{"compound": "clinopyroxene MgGeO3", "space_group": "C2/c", "system": "Sb on Ge's site, in the growth that favours it most", "method": "r2SCAN with HSE06 band edges", "defect formation energy of the +1 charge state for E_F at the valence band edge [eV]": -0.91, "defect formation energy of the 0 charge state for E_F at the valence band edge [eV]": 2.25, "defect formation energy of the -1 charge state for E_F at the valence band edge [eV]": 5.88}
{"compound": "K₄CuAuSb₂", "space_group": "#12", "method": "r2SCAN+rVV10", "electric field gradient V_zz at Au [×10²¹ V/m²]": -48.3, "η_Q(Au)": 0.05, "Au quadrupolar coupling constant C_Q (absolute value) [MHz]": 638, "max. NQR freq. (Au) [MHz]": 319}
{"compound": "ThFeAsN", "space_group": "#129", "method": "r²SCAN", "per-axis rms displacement of Th atoms from equilibrium at 298 K [angstrom]": 0.064, "per-axis rms displacement of N atoms from equilibrium at 298 K [angstrom]": 0.074}
{"compound": "MoNiIr", "space_group": "#44", "method": "r²SCAN", "electric field gradient V_zz at Ir [×10²¹ V/m²]": 9.86, "η_Q(Ir)": 0.47, "Ir quadrupolar coupling constant C_Q (absolute value) [MHz]": 195, "max. NQR freq. (Ir) [MHz]": 101}
{"compound": "Ca₂HfO₄", "space_group": "#55", "system": "vanadium-on-Hf substitution, in the growth that favours it most", "method": "r2SCAN with HSE06 band edges", "defect formation energy of the +1 charge state for E_F at the valence band edge [eV]": -1.73, "defect formation energy of the 0 charge state for E_F at the valence band edge [eV]": 0.49, "defect formation energy of the -1 charge state for E_F at the valence band edge [eV]": 3.94, "defect formation energy of the -2 charge state for E_F at the valence band edge [eV]": 8.66}
{"compound": "AuTiS₂", "space_group": "#166", "system": "197Au Mössbauer effect", "method": "r²SCAN", "Au quadrupole splitting [mm/s]": -3.92, "electric field gradient V_zz at Au [×10²¹ V/m²]": -37.0, "η_Q(Au)": 0.00}
{"compound": "Sb₂S₃", "space_group": "#2", "method": "r2SCAN + spin-orbit coupling", "intrinsic conductivity per unit relaxation time (σ/τ) along the best-conducting principal axis at T = 900 K [×10¹⁸ per Ω m s]": 6.2e-05, "σ/τ (no doping, second principal direction, T = 900 K) [×10¹⁸ per Ω m s]": 4.2e-05, "undoped electrical conductivity normalised by relaxation time τ (third principal axis, 900 K) [×10¹⁸ per Ω m s]": 1.6e-05}
{"compound": "Rb2TcS3", "space_group": "C2/m", "method": "r2SCAN+rVV10", "density-of-states mass of conduction electrons [m₀]": 2.7, "N_C (300 K) [cm⁻³]": 1.1e+20, "ΔE to next CB (same spin) [eV]": 0.14, "effective mass (holes) [m₀]": 4.5, "density-of-states mass m_d* for holes [m₀]": 6.8, "N_v at 300 K [cm⁻³]": 4.4e+20}
{"compound": "V₅W₄Zn", "space_group": "#123", "method": "r²SCAN", "elastic constant C44 [GPa]": 49.3}
{"compound": "Co₃Cr₃Te₂O₁₆", "space_group": "#8", "method": "r2SCAN+U", "nearest-neighbour Cr–O distance [angstrom]": 1.81, "nearest-neighbour Co–O distance [angstrom]": 1.87, "nearest-neighbour Te–O distance [angstrom]": 1.89}
{"compound": "Ba4PdN", "space_group": "C2/m", "method": "r2SCAN+rVV10", "Drude plasma frequency [eV]": 1.79, "√⟨v_F²⟩ [×10⁵ m/s]": 3.29, "ρ·λ [×10⁻¹⁶ Ω m²]": 52.0, "smallest principal plasma frequency [eV]": 0.68, "maximum plasma frequency [eV]": 2.84, "ρλ along the most favorable axis [×10⁻¹⁶ Ω m²]": 21.3}
{"compound": "BaAg2GeSe3S", "space_group": "P1", "method": "r2SCAN+rVV10", "per-axis rms displacement of Ag atoms from equilibrium at 0 K [angstrom]": 0.055, "per-axis rms displacement of Ba atoms from equilibrium at 0 K [angstrom]": 0.043, "per-axis rms displacement of Ge atoms from equilibrium at 0 K [angstrom]": 0.042, "per-axis rms displacement of Se atoms from equilibrium at 0 K [angstrom]": 0.046, "per-axis rms displacement of S atoms from equilibrium at 0 K [angstrom]": 0.056}
{"compound": "MgHfAu₂", "space_group": "#123", "method": "r²SCAN", "Hf quadrupolar coupling constant C_Q (absolute value) [MHz]": 453, "max. NQR freq. (Hf) [MHz]": 97.0, "electric field gradient V_zz at Au [×10²¹ V/m²]": -3.74, "η_Q(Au)": 0.00, "Au quadrupolar coupling constant C_Q (absolute value) [MHz]": 49.5, "max. NQR freq. (Au) [MHz]": 24.8}
{"compound": "RhPd₂PtGa₂", "space_group": "#26", "method": "r²SCAN", "electric field gradient V_zz at Pt [×10²¹ V/m²]": 7.06, "η_Q(Pt)": 0.39}
{"compound": "Fe3Co4Ir", "space_group": "P4/mmm", "method": "r2SCAN + spin-orbit coupling", "magneto-crystalline anisotropy energy density K_MCA [MJ/m³]": 2.89, "MAE [meV per magnetic atom]": 0.24}
{"compound": "NiNb₃S₆", "space_group": "#182", "method": "r2SCAN + spin-orbit coupling", "magneto-crystalline anisotropy energy density K_MCA [MJ/m³]": 0.095, "MAE [meV per magnetic atom]": 0.10}